First-principles data

compound	space group	system	theory	remark	result	experiment
rhombohedral Cd(OH)F	No. 160	-	r²SCAN+rVV10	-	density 4.87 g/cc; ΔE vs. competing phases 43 meV atom⁻¹; atomization energy per atom 3.53 eV atom⁻¹	-
orthorhombic Cu2O	No. 66	-	r²SCAN+U+rVV10	-	density 6.05 g/cc	Cu2O (cubic, Pn-3m): density 6 g/cm³
cubic NbIn7Sb8	No. 216	-	r²SCAN+rVV10	-	modulus of elasticity in shear 20 GPa; Young's modulus E 53 GPa	-
tetragonal Ta3Mo2Bi2	No. 139	-	r2SCAN	-	bulk modulus 76 GPa	-
tetragonal Hf2In4Sn	No. 127	-	PBEsol	-	formation enthalpy -0.23 eV atom⁻¹	-
monoclinic Ag14Hg6TcSi7O28	No. 5	-	r2SCAN	-	mean atomic volume 14.1 Å³/atom	-
triclinic BiSbClF7	No. 2	-	HSEsol	-	net magnetic moment μ 0.00 Bohr magnetons per atom	-
BaMg(CO3)2	R-3m	element: O, temperature: 1200, vacancies: 2	PET-MAD corrected by r²SCAN, by classical dynamics	-	log10 O self-diffusivity (or upper limit) in MD simulations with a DFT-corrected force field at T = 1200 K and 2% O-site vacancy concentration -6.63 cm²/s; log10 partial ionic conductivity of oxygen at 1200 K with 2% of O sites unoccupied (DFT-corrected force-field MD, value or upper bound) -0.94 S/cm; activation energy of oxygen self-diffusion with 2% vacancies on the oxygen sublattice from molecular dynamics with a DFT-corrected interatomic potential 0.42 eV	-
hexagonal Rb2BeSiO4	No. 186	-	r2SCAN	-	net magnetic moment μ 0.00 Bohr magnetons per atom	-
CaAlBO4	Pnma	-	HSE06	-	calculated electronic band gap 6.86 eV	-
rhombohedral TlYSe2	No. 166	-	HSE06	-	calculated smallest direct band-gap energy E_g,dir 2.60 eV; calculated electronic band gap E_g with SOC included 1.66 eV	-
orthorhombic Y3FeO6	No. 36	(1 1 0)-oriented surface	r2SCAN	-	surface energy 1.11 J m⁻²	-
cubic CaO2	No. 205	-	HSE06	-	calculated electronic band gap 5.73 eV	-
tetragonal NbS	No. 129	(1 1 3)-oriented surface	r²SCAN+rVV10	perhaps lowered by a distortion	surface energy 0.64 J m⁻²	-
Hg4BeSe5	I-4	(100) surface	r2SCAN	-	valence band maximum below the vacuum level 5.48 eV	-
orthorhombic Zr12Al3N4	No. 25	-	r2SCAN	-	net magnetic moment μ 0.00 Bohr magnetons per atom	-
tetragonal Ru2ZrGa	No. 123	(0 0 1)-oriented surface	r2SCAN	-	work function 3.75 eV	-
rhombohedral BiNiO3	No. 161	-	r²SCAN+U	-	mean atomic volume 11.6 Å³/atom	-
Ba3Bi2O6	I4/mmm	-	HSE06	-	calculated smallest direct band-gap energy E_g,dir 1.67 eV	-
monoclinic Y6RhTe5	No. 12	(1 0 -1)-oriented surface, slab: large	RPBE	-	H adsorption energy (RPBE) -0.79 eV; CH3 adsorption energy using the revised PBE functional of Hammer, Hansen and Nørskov 0.37 eV; RPBE adsorption energy difference ΔE_H − ΔE_CH3 -1.16 eV	-
monoclinic Na3Sc7Zr3S15	No. 8	(2 0 -3)-oriented surface	r2SCAN	-	surface energy 0.54 J m⁻²	-
cubic RuTeSe	No. 198	-	r²SCAN+rVV10	-	formation enthalpy -0.47 eV atom⁻¹	-
triclinic Li2CaMo6Se8	No. 2	(1 0 0)-oriented surface	r2SCAN	perhaps lowered by a distortion	surface energy 0.40 J m⁻²	-
hexagonal KNa2LaPd6B2	No. 191	-	r2SCAN	-	ΔE vs. competing phases 39 meV atom⁻¹; electronic density of states at the Fermi level N(E_F) 0.36 per eV per atom	-
cubic NbNi6Al	No. 225	-	r2SCAN	-	density 8.52 g/cc; atomization energy per atom 5.07 eV atom⁻¹; electronic density of states at the Fermi level N(E_F) 0.172 per eV per atom	-
hexagonal Zr3O	No. 180	treated as non-magnetic	r2SCAN	-	density 6.69 g/cc; atomization energy per atom 6.48 eV atom⁻¹; electronic density of states at the Fermi level N(E_F) 0.638 per eV per atom	-
trigonal Hf2GeSeS4	No. 156	(10-16)-oriented surface	r2SCAN	may be polar	surface energy 0.47 J m⁻²	-
Zr2GeTe2	P-3c1	(0001) surface	r²SCAN+D4	-	surface energy 0.12 J m⁻²	-
AcBi12Sc11O36	P1	-	r²SCANh	-	mean atomic volume 13.9 Å³/atom	-
monoclinic ordered Mg2.5Zn10.5GaSe14	No. 8	-	r²SCANh	-	formation enthalpy -0.95 eV atom⁻¹	-
monoclinic Ga3AsSe3	No. 7	-	HSE06	-	calculated smallest direct band-gap energy E_g,dir 1.78 eV; calculated electronic band gap E_g with SOC included 1.72 eV	Ga2.25As0.75Se2.25 (alloy, sphalerite, F-43m): band gap 1.7 eV (conductivity and Hall vs temperature)
tetragonal Hf2Ni2InSb	No. 122	-	r2SCAN	-	bulk modulus 136 GPa	-